[GLLB-SC] GaMg2SbN4 (No. 26) (remark: doubtful): directionally averaged hole effective mass (harmonic mean) = 1.798 m0